Computed values

Calculations on an O vacancy with added Cl near the interface of amorphous SiO2 on amorphous InGaZnO4 (0.3 Å into the amorphous SiO2 from interface 1) with HSE06 (remark: one site in one model) yield a total spin magnetization in charge state +1 of 0.00 μB, a nearest-neighbor distance of the Cl atom, to Si, charge state +1 of 2.115 Å and an atomic charge of Cl in the intrinsic atomic orbital basis, charge state +1 of -0.24 e.
With rev-vdW-DF2, we obtain for adsorbed OC(O)C(O)O on Cu(111) a shortest O–Cu bond length between adsorbate and surface of 2.04 Å, a maximum O-C bond length within the adsorbate of 1.35 Å and a d(C–C) in the adsorbate of 1.54 Å.
With rev-vdW-DF2, we obtain for gaseous YB6C6H36N3, the monomer of Y2(C2H12B2N)6 (C2H12B2N has SMILES [BH3-][N+]([BH3-])(C)C) (from the crystal with space group Pna21, 4 formula units per primitive cell) a molecular dipole moment of 7.78 D.
With r2SCAN+rVV10, we obtain for a single Ta atom adsorbed on unsupported monolayer h-BN with an O-substituted B vacancy (3 rim sites occupied by O) (transition state for permeation through the layer) a shortest tantalum–nitrogen distance of 2.46 Å and a deformation energy of the sheet of 5.39 eV.
With rev-vdW-DF2, we obtain for Ru(acac)(CO)(ads) on Ru(10-15) (acac: acetylacetonate) a minimum Ru-Ru bond length between adsorbate and surface of 2.49 Å, a shortest C–Ru bond length between adsorbate and surface of 2.22 Å, a shortest O–Ru bond length between adsorbate and surface of 1.96 Å, a longest intra-adsorbate C-C bond length of 1.51 Å, a maximum C-O bond length within the adsorbate of 1.35 Å and a Ru–O bond length in the adsorbate of 2.11 Å.
With HSE06 on r2SCAN geometries, we obtain for a Zn atom (bonded to 4 O; 2.53 Å from the defect) at interstitial H (charge +1; as a hydroxyl; nearest metals Ga at 2.4 Å, Zn at 2.5 Å, Ga at 2.7 Å, Ga at 3.4 Å and Zn at 3.5 Å) in InGaZnO4 in a low-density amorphous state at 5.24 g/cm³ (remark: such values missed their lab check; a learned potential made the glass; the sign means little, as η is near 1) a ⁶⁷Zn NMR quadrupolar coupling parameter C_Q of -17.9 MHz.
Calculations on one impact of a neutral 14 eV Ar atom on graphite(0001) (incident at 45° from the normal, on a line that passes 1.90 Å from C at the top and 1.47 Å from C at the top, slab at 0 K) with r2SCAN molecular dynamics (remark: not checked against measurements; one trajectory, not a mean) yield a number of slab bonds that remain broken of 0.00.
With HSE06 on r2SCAN geometries, we obtain for the metal with the most spin at an O vacancy (charge +1) in a-Ga-Zn-O (cation ratio Ga:Zn = 1:1) (remark: not checked against measurements; a learned potential made the glass; the isotropic part lacks core polarization; such forms are almost never the stable ones; some sites may ionize in a larger cell) an isotropic ⁶⁷Zn hyperfine coupling (mean over 9 sites where that is Zn) of 364 MHz, an isotropic ⁶⁷Zn hyperfine coupling (lowest of 9 sites where that is Zn) of 140 MHz, an isotropic ⁶⁷Zn hyperfine coupling (highest of 9 sites where that is Zn) of 637 MHz and a scatter (1σ) of the isotropic ⁶⁷Zn hyperfine coupling (over 9 sites where that is Zn) of 135 MHz.
With LDA, we obtain for Sr3Zr2O7 (Cmc21) (remark: not checked against measurements) a static εr (at 0 K) of 25.6.
Calculations on CH3CH(CH)NCHCH(ads) on the mixed Ni–Si termination of NiSi(010) (unit cell edges b < a < c) with RPBE//rev-vdW-DF2 (remark: the same calculation in rev-vdW-DF2 missed its lab check) yield a formation energy relative to CH4(g), NH3(g) and H2(g) of 6.17 eV.
With r2SCAN-D4/SMD//B3LYP-D4, we obtain for Si-O bond breaking by H3PO4(aq) in SiO2 modeled as a Si(OH)2F-OSi(OH)3 cluster (associative pathway, 3 additional explicit waters, etchant concentration 1 mol/L) (remark: this method missed its lab check) an overall free-energy barrier ΔG‡ (25 °C, largest climb from the reactants or any earlier minimum) of 46.5 kJ/mol and a log10 of the Eyring rate constant per bond (s⁻¹) at 25 °C and 1 M etchant of 4.7.
Calculations on a Ga atom (bonded to 5 O; to 4 O without the defect; 3.74 Å from the defect) at interstitial H (charge -1; as H on metal; nearest metals Ga at 1.7 Å, Ga at 1.8 Å, Ga at 3.2 Å, Ga at 3.3 Å and Ga at 3.6 Å) in a-Ga-Zn-O (cation ratio Ga:Zn = 2:1) with r²SCAN (remark: such values missed their lab check; a learned potential made the glass; usually not the lowest form at this charge; includes a lasting rearrangement of the glass) yield a ⁷¹Ga NMR quadrupolar coupling parameter C_Q of 12.3 MHz and an EFG asymmetry parameter η of 0.17.
With PBE0-D3(BJ)//ωB97X-D3(BJ), we obtain for the gas-phase dissociative ionization e⁻ + (SiMe2OMe)2O → CH3OSi(CH3)OSi(CH3)2OCH3 + CH3⁺ + 2 e⁻ (parent molecule: 1,3-dimethoxytetramethyldisiloxane) (remark: not checked against measurements) a thermodynamic threshold energy at 0 K of 13.90 eV.
Calculations on a vanadium atom occupying a Hf lattice site in monoclinic HfO2 (P2_1/c) (total magnetic moment 2 μB for q = -1 and 3 μB for q = -2) with DD-r2SCAN (remark: such values missed their lab check) yield a relaxation energy in charge state -1, from the equilibrium geometry of charge state -2 of 1.12 eV, a Huang–Rhys factor S for relaxation in charge state -1 from the geometry of charge state -2 of 23, a 1D effective phonon energy ħΩ, charge -1, -1/-2 CCD of 42 meV, a relaxation energy in charge state -2, from the equilibrium geometry of charge state -1 of 1.17 eV, a Huang–Rhys factor S for relaxation in charge state -2 from the geometry of charge state -1 of 26 and a 1D effective phonon energy ħΩ, charge -2, -1/-2 CCD of 39 meV.
Calculations on the etch step (*O)2SiF2 + MeOH(g) → (*O)SiF2(OCH3) + *OH (MeOH breaking the Si-O back bond) on hydroxylated α-quartz SiO2(0001) (9.7 geminal silanols/nm²) (supercell cross-section 1.44 nm²) with r2SCAN+rVV10 (remark: not checked against measurements) yield an adsorption energy E_ads before reaction (negative = exothermic) of -0.84 eV and a ΔE (separated reactants → product) of -0.32 eV.
Calculations on a Zn atom (bonded to 4 O; 3.64 Å from the defect) at interstitial H (charge +1; as a hydroxyl; nearest metals Ga at 2.4 Å, Ga at 2.6 Å, In at 2.6 Å, Ga at 2.8 Å and Ga at 2.9 Å) in amorphous In-Ga-Zn oxide (In:Ga:Zn = 1:4:1) with r²SCAN (remark: such values missed their lab check; a learned potential made the glass; includes a lasting rearrangement of the glass) yield a ⁶⁷Zn NMR quadrupolar coupling parameter C_Q of 21.5 MHz and an EFG asymmetry parameter η of 0.53.
Calculations on Al3Y (P6_3/mmc) (stoichiometric composition) with r2SCAN + transition-state theory with r2SCAN vibrations (remark: this method missed its lab check on diffusion in compounds; a lower path may exist) yield an Ea(Al, ∥ c, 300 °C) for net transport, non-tracer of 2.53 eV, a log₁₀ of the c-axis Al diffusivity for net mass transport (not the tracer diffusivity) in cm²/s at 100 °C of -34.9, a log₁₀ of the c-axis Al diffusivity for net mass transport (not the tracer diffusivity) in cm²/s at 300 °C of -23.0, a log₁₀ of the c-axis Al diffusivity for net mass transport (not the tracer diffusivity) in cm²/s at 400 °C of -19.6, a pre-exponential factor of the net-transport (non-tracer) diffusion coefficient of Al along the c axis of 0.2 cm²/s and an activation volume of the non-tracer, net-transport diffusivity of Al in the [001] direction of 0.79 atomic volumes.
With HSE06 (relaxed in HSE06) + transition-state theory with r2SCAN prefactors, we obtain for oxygen vacancy in 2:1:3 amorphous In-Ga-Zn oxide (In:Ga:Zn cation ratio) (N = 162 atoms, sample 1) (remark: a learned potential made the glass; not checked against measurements; corrected for the glass's own relaxation) an activation energy of the defect diffusion coefficient, charge +2, 100–400 °C of 1.77 eV and a log10 of the diffusion pre-exponential factor D0 in cm²/s, charge state +2, 100 to 400 °C of -1.8.
Calculations on Pca21-phase Hf0.5Zr0.5O2 doped with 6.25% Gd and 3.12% Ce (cation-site basis) and containing 1.56% compensating O vacancies (O-site basis) (zero pressure, one Zr15Hf14Gd2CeO63 SQS) with r2SCAN+rVV10 (remark: not checked against measurements) yield a cell length a of 5.274 Å, a b lattice parameter of 5.074 Å and a c-axis lattice constant of 5.109 Å.
With LDA on r2SCAN+rVV10 geometries, we obtain for an unsupported 6-cation-layer (100) slab cleaved from ferroelectric o-Hf0.5Zr0.5O2 (Pca21) (polar axis c, Hf and Zr in alternate planes, 1×2 cell, bare, doped with 2 N for O and 1 O vacancy per 51 Å² cell, dopants in the second cation layer at the face with the lower vacuum level before doping) (remark: the same calculation in r2SCAN+rVV10 missed its lab check; the doped film is only metastable with the dopants in the middle) a dopant segregation energy with respect to the film centre (negative if favourable) of -0.218 eV per N.
Calculations on antisite N on the Al sublattice (N_{Al}) in wurtzite AlN (P6_3mc) (total magnetic moment 1 μB for q = -1 and 2 μB for q = -2) with HSE06 (remark: the carrier changes its orbital on the way; one vibration describes it poorly; such barriers missed their lab check, and real ones can be far lower) yield a classical electron capture barrier at charge -1 from the configuration coordinate diagram of 0.31 eV.
Calculations on the reaction MoCl4* + Si* → MoCl3* + SiCl* on Mo(321) with r2SCAN+rVV10//rev-vdW-DF2 (remark: the same calculation in rev-vdW-DF2 missed its lab check; close to its periodic image, so may depend on the cell's size; a reactant or product has no intact minimum) yield an Ea relative to separately adsorbed reactants of 1.57 eV.
Calculations on the initial uptake of HfCl4 after the inhibitor (dimethylamino)trimethylsilane (100 Pa; a full layer wherever it stays) on H-terminated Si(100)-(2×1) (one H per dimer atom) vs. a-SiO2 (4.1 OH/nm²) (at 10 Pa precursor) with transition-state theory on rev-vdW-DF2//r2SCAN+rVV10 (no better than guessing on published processes) (remark: this method missed its lab check on sticking probabilities; first steps on ideal surfaces, not a film's selectivity; one patch of a glass that a learned potential made; the limits are for a further step that takes 1 s or no time; the slab has a lower form; this approach missed its lab check on selectivity; uptake on SiO2 may be too high) yield a lower limit of log₁₀[r_uptake(H-terminated Si)/r_uptake(SiO2)] at 150 °C of -3.3, a lower limit of log₁₀[r_uptake(H-terminated Si)/r_uptake(SiO2)] at 250 °C of -2.5, an upper limit of the log10 uptake rate ratio, H-terminated Si vs. SiO2, at 150 °C of 3.0 and an upper limit of the log10 uptake rate ratio, H-terminated Si vs. SiO2, at 250 °C of 2.5.
With ωB97M-V/C-PCM//B3LYP-D4, we obtain for aqueous acid attack by H3O⁺ on cluster-modeled GeO2 (Ge(OH)3-OGeH3) with hydrolytic Ge-O bond rupture (explicit solvation by 3 further H2O, 1 mol dm⁻³ etchant, associative mechanism as an alternative to the lowest route found) (remark: this method missed its lab check; probably too high, as the hydronium must stay beside the bond) an overall free-energy barrier ΔG‡ (25 °C, largest climb from the reactants or any earlier minimum) of 57.5 kJ/mol.